## monoclinic ordered In<sub>0.6</sub>Al<sub>0.3</sub>Ga<sub>0.1</sub>P (Pm), -1.5% biaxial strain parallel to (100)
DFT-r2SCAN results
harmonic average of the effective mass of holes over crystal directions: 0.268 mₑ
strain energy E<sub>s</sub>: 5.479 meV/atom
half-trace of the in-plane stress tensor (compression negative): -2.498 GPa

## rhombohedral KCd<sub>2</sub>Hg<sub>2</sub>Sb<sub>3</sub> (R-3m)
DFT-r2SCAN results
enthalpy of formation: -0.18 eV per atom

## C10F8 (P21/c), at 0.5 GPa
HSE06+D3(BJ) results
lowest optical phonon frequency at Γ (imaginary shown as negative): 24.86 cm^-1

## ScSn2TaO6 (P4/mmm)
DFT (LDA) results
remark: doubtful: it includes the strain energy of another functional's geometry
enthalpy of formation: -2.67 eV per atom

## hexagonal Zr<sub>3</sub>NbGa<sub>2</sub>C<sub>2</sub> (P-6m2)
DFT-r2SCAN results
density of states N(E) averaged over approximately E<sub>F</sub> ± 0.4 eV: 0.343 states/eV per atom
configurational energy (P3m1 ordering taken as zero): 0.248 meV/atom

## tetragonal Pd<sub>2</sub>CuSn (P4/mmm), pressure: 4 GPa
optB88-vdW results
remark: without LO-TO splitting
ω<sub>max</sub>(Γ): 195 cm^-1

## hexagonal PtSn
DFT-PBEsol results
Debye temperature from elastic constants: 235.8 K

## monoclinic InSbS<sub>2</sub> (C2/m)
DFT-r2SCAN results
enthalpy of formation: -0.50 eV per atom

## cubic MgYCu<sub>2</sub> (Fm-3m)
DFT (LDA) results
cell volume per atom: 16.9 Å^3/atom

## tetragonal CuGa<sub>2</sub>SbSe<sub>2</sub> (I-4m2)
PET-MAD-S 1.6 (machine-learned potential) results
cell volume per atom: 24.3 Å^3/atom

## orthorhombic perovskite ScVO<sub>3</sub>
SOGGA results
magnetization M: 0.40 μB per atom

## Hf3ZrC2S2 (P-6m2), P-6m2 order with 20% unlike pairs
PET-OMat-S (machine-learned potential) results
K<sub>0</sub>: 162 GPa